DFT results

| compound | system | theory | remark | result |
|---|---|---|---|---|
| (448̄1) TB in TaN (WC structure) | - | r2SCAN + Landauer transport | this method missed its lab check on pure metals' clean boundaries; a lower structure may exist; sensitive to the cell, as the crystal has few channels | RA 111 fΩ m²; average probability of electron reflection 79.3 %; Landauer–Büttiker conductance per unit area 0.007157 ×10¹⁵ S/m² |
| the bcc Mo(110) / ThSi2-type LaSi2(100) junction | listed from the bottom up, matched at 26:3 surface cells, strained by up to 1.4%, each crystal's close-packed rows turned from the last one's by 7° | LAK + Landauer transport | the same calculation in r2SCAN missed its lab check on sharp joins of pure metals; an idealized interface; a layer is distorted or partly rebuilt; a lower structure may exist | RA 2.83 fΩ m²; mean probability of electron backscattering into the lower Mo for incidence from that side 78.8 %; mean electron reflection probability for incidence from the upper LaSi₂ 56.6 %; Landauer–Büttiker conductance per unit area 0.2392 ×10¹⁵ S/m² |
| fcc Cu(111)/N-terminated NaCl-type TaN(111) (7 atomic layers)/fcc Cu(111) stack | written from the bottom layer up, lattice-matched with 13:9:13 surface cells, strains up to 1.5%, close-packed rows misoriented by 14° at the lower interface and 14° at the upper, upper lead in the same crystal orientation as the lower | LAK + Landauer transport | the same calculation in r2SCAN missed its lab check on sharp joins of pure metals; an idealized interface; a form of nearly equal energy has another resistance; a layer is distorted or partly rebuilt | RA 30.4 fΩ m²; average probability of electron reflection 97.1 %; Landauer–Büttiker conductance per unit area 0.03193 ×10¹⁵ S/m² |
| Σ97 (978)[11-2] symmetric tilt grain boundary in bcc Ta | - | PBEsol + Landauer transport | the same calculation in r2SCAN missed its lab check; may depend on the cell's size | RA 0.841 fΩ m²; average probability of electron reflection 59.8 %; Landauer–Büttiker conductance per unit area 0.7102 ×10¹⁵ S/m² |